{"formula": "PoSbBr", "sg": "P3m1", "case": "2D form, 1 monolayer", "xc": "TPSS", "remark": "doubtful", "ionization potential [eV]": 6.32}